First-principles data

According to GGA-PBEsol, polar orthorhombic (Pca21) Hf0.5Zr0.5O2 with Ge on 6.25% of the cation sites ((111) film at 0% biaxial strain, one quasi-random Hf15Zr15Ge2O64 cell, single domain, axis 1 the long one and 3 along the polarization as counted from fluorite) (remark: not checked against measurements) has a piezoelectric coefficient e33 of -1.74 C/m2, a piezoelectric coefficient e31 of -2.34 C/m2, a piezoelectric coefficient e32 of -1.83 C/m2, a piezoelectric coefficient e15 of -0.44 C/m2 and a piezoelectric coefficient e24 of 0.82 C/m2. According to r²SCAN, an O atom (bonded to 2 In and 2 Ga; 3.87 Å from the defect) at interstitial H (charge +1; as a hydroxyl; nearest metals Ga at 2.5 Å, Ga at 2.5 Å, In at 2.6 Å, Ga at 2.9 Å and Ga at 3.3 Å) in amorphous In-Ga-Zn-O (In:Ga:Zn = 1:2:1) (remark: not checked against measurements; a learned potential made the glass; without the cell's charged background, about 0.2 eV higher per unit of positive charge; with the core hole its sign may differ) has an O 1s binding energy shift in the initial-state approximation, relative to the O mean in the pristine film of -0.33 eV and an initial-state contribution to the O 1s binding energy shift, referenced to the same atom with no defect present of 0.03 eV. At the rev-vdW-DF2 level, a 5-atom Cu cluster on hydroxylated monoclinic HfO2(-111), with 2.3 terminal OH and 2.3 bridging OH per nm² (no reaction with the surface) (remark: the same calculation in r2SCAN+rVV10 missed its lab check; the flat form isn't level) shows an energy of the heaped or upright form less the flat-lying form of 0.19 eV. According to rev-vdW-DF2, chd adsorbed on Ru(0001) precovered with 1.9 (EtCp) per nm² (1.59 nm² cell, chd: 1,3-cyclohexadiene) has a nearest-neighbour C_ads–Ru_surf distance of 2.17 Å, a nearest-neighbour H_ads–Ru_surf distance of 1.92 Å, a longest C–C bond in the adsorbed species of 1.53 Å and a length of the C–H bond in the adsorbed state of 1.15 Å. At the HSE level, the (As_Si–O_C) defect complex in 4H-SiC in P6₃mc (4H polytype, charge +2, spin 1/2, on the hexagonal site of C and the quasi-cubic site of Si, about Cs symmetry, nucleus: Si with 4 C at 1.86 to 1.89 Å, 2.97 Å from the atom with the most spin, mean of 2 alike) (remark: the isotropic part lacks core polarization) shows an A_iso(²⁹Si) of -29.9 MHz and a ²⁹Si anisotropic hyperfine parameter b (with A∥ = a + 2b) of -3.29 MHz. According to r²SCAN+rVV10, the reaction Mg* + PMe3(g) → Mg(PMe3)* at a top Mg atom (originally bonded to 5 Cl) on MgCl₂(101̄4) (A = 1.56 nm² per surface cell) (remark: not checked against measurements) has a reaction energy ΔE for taking up the ligand of -1.11 eV. According to r²SCAN, an In atom (neighbours O at 2.09, 2.09, 2.13 and 2.13 Å; nearest metal Zn at 3.16 Å; 1.95 Å from the defect) at an O vacancy (charge +1; the missing O was bonded to 2 In and 1 Ga; nearest metals Ga at 1.7 Å, In at 2.0 Å, In at 2.3 Å, Ga at 3.3 Å and Zn at 3.8 Å) in amorphous InGaZnO4 of low density (4.75 g/cm³) (remark: a learned potential made the glass; this form is never the stable one in HSE06) has a s-orbital spin population in the atom's PAW sphere of 0.038 electrons, an on-site p spin magnetisation within the PAW radius of 0.030 electrons and a nd↑ − nd↓ in the atom's PAW sphere of 0.010 electrons. At the r²SCAN-D4/SMD//B3LYP-D4 level, Si(SiH₃)(OH)₂-SiH₃ + OH⁻ + N(CH₃)₄⁺ (aqueous Si–Si cleavage, Si cluster model) (extra explicit H2O: 3, etchant: 1 mol/L, preassociated, mechanism: associative) (remark: this method missed its lab check) shows a ΔG‡ at 25 °C (maximum rise in G from the reactants or any prior minimum) of 57.8 kJ/mol and a common logarithm of the transition-state theory (TST) rate per bond per second with 1 molar pre-associated etchant at 25 °C of 2.7. According to transition-state theory on r²SCAN+rVV10, the reaction O-H* + Ru(C6H6)(chd) → O-Ru(C6H6)(chd·H)* (Ru(C6H6)(chd) = (benzene)(1,3-cyclohexadiene)ruthenium) at a full inhibitor layer of (dimethylamino)trimethylsilane (bound by SiMe3(NMe2) + H* → SiC3H9* + C2H7N; 0.7 per nm²) on SiOCH, modeled as methylated amorphous SiO₂ with 2.8 Si-CH₃ and 1.4 OH per nm² (1.45 nm² supercell, gas pressure 10 Pa) (remark: not checked against measurements; one patch of a glass that a learned potential made; the slab may have a lower form; with estimated vibrations) has an activation energy for reaction out of the adsorbed state from the Arrhenius equation at 250 °C of 1.64 eV, a log10 A (s⁻¹), reaction from the adsorbed state, 250 °C of 11.5, a base-10 logarithm of the unimolecular rate constant from the adsorbed state in s⁻¹ at 250 °C of -4.2, a decadic logarithm of the reverse reaction rate constant, k in s⁻¹, at 250 °C of 2.7 and a log10 of the gross forward rate per site in s⁻¹ at 250 °C, not corrected for the reverse reaction of -13.0. According to PBEsol on r²SCAN geometries, the recoil ejection of F from the surface of (2×1)-reconstructed Si(100) surface with each dimer bearing one H and one OH, the latter always on the same side of the row, and then 0.8 × 10¹⁴ cm⁻² of F put in place of OH (T = 0 K, cell area A = 1.18 nm², outward recoil ⊥ surface, F bound to 1 surface Si, height −0.59 Å relative to the topmost atom) (remark: the same calculation in r2SCAN missed its lab check on differences between elements' cohesive energies) has a frozen-geometry removal energy E_rem of neutral F of 6.21 eV. At the r²SCAN+rVV10 with HSE06 band edges level, the point defect Zn_As in alpha-As₂Se₃ (occupying the 4e lattice site, which has 3 selenium nearest neighbours at 2.42 Å on average, grown to best favour this defect, with zinc and arsenic chemical potentials of -1.66 eV and -0.34 eV measured from their elemental values) (remark: not checked against measurements) shows a formation energy at the VBM for charge state +3 of 0.66 eV, a formation energy at the VBM for charge state +1 of 1.04 eV, a formation energy at the VBM for charge state -1 of 1.94 eV and a formation energy for EF in the middle of the band gap of 0.94 eV. According to B2GP-PLYP-D3(BJ)//ωB97X-D3(BJ), gaseous iPr-fmd (name: the neutral radical of the N,N'-diisopropylformamidinato ligand) (remark: not checked against measurements) has an ionization energy without geometry relaxation of 8.77 eV, an adiabatic ionization energy (rearranged cation) of 5.50 eV, a VEA of 1.92 eV and a vertical electron detachment energy of the anion of 2.18 eV. According to transition-state theory on r²SCAN+rVV10, (benzene)(1,3-cyclohexadiene)ruthenium adsorbed on bare Mo(110) (1.12 nm² cell) (remark: crowded by its periodic images; the adsorbed molecule has a nearly broken bond) has an Arrhenius activation energy for molecular desorption (250 °C) of 5.28 eV, a log10 of the frequency factor for molecular desorption in s⁻¹ at 250 °C of 19.5, a log10(k_des/s⁻¹) for molecular desorption at 150 °C of -43.4, a log10(k_des/s⁻¹) for molecular desorption at 250 °C of -31.4, a log10(k_des/s⁻¹) for molecular desorption at 350 °C of -23.2 and a log10(k_des/s⁻¹) for molecular desorption at 450 °C of -17.4. According to harmonic transition-state theory on rev-vdW-DF2, the reaction RuO4* → RuO3* + O* on Al-terminated RuAl(100) precovered with 6.5 CH3 per nm² (lateral cell area: 1.07 nm²) (remark: this method missed its lab check on clean surfaces' barriers; the barrier may be too high, as the path starts above the reactants' lowest state; the saddle has no imaginary mode on a rigid slab; the layer rearranges into a higher form than its reference, and a lower one may exist; may be too fast, as any rise to the separated fragments isn't counted) has a decadic logarithm of the reactive sticking coefficient at 300 °C in the absence of blocking by the layer of 0.0. At the r²SCAN + T-matrix and Boltzmann transport level, the point defect Si_N in GaN (q = -1, defect density 1×10²⁰ cm⁻³, without phonon-carrier scattering) (remark: this method missed its lab check on dopants that give free carriers; the change in the bonds probably reaches beyond the atoms calculated) shows an average mass-only phonon-defect scattering rate at 1 THz of 0.0018 ns⁻¹, an average mass-only phonon-defect scattering rate at 1.5 THz of 0.0092 ns⁻¹, an average mass-only phonon-defect scattering rate at 2 THz of 0.029 ns⁻¹, an average mass-only phonon-defect scattering rate at 3 THz of 0.16 ns⁻¹, an average mass-only phonon-defect scattering rate at 4 THz of 0.66 ns⁻¹ and an average mass-only phonon-defect scattering rate at 6 THz of 0.84 ns⁻¹. At the harmonic transition-state theory on r²SCAN+rVV10//rev-vdW-DF2 level, the TaN(101̄1) surface reaction Ta(NH)I* → Ta(NH)* + I* (ε phase, N-terminated slab) (remark: the same calculation in rev-vdW-DF2 missed its lab check on barriers) shows a log10(kf/s⁻¹) at 200 °C of 9.6, a log10(kf/s⁻¹) at 300 °C of 10.1, a log10(kf/s⁻¹) at 400 °C of 10.5 and a log10 of the reverse reaction rate per site in s⁻¹ at unit coverages and 300 °C of 10.9.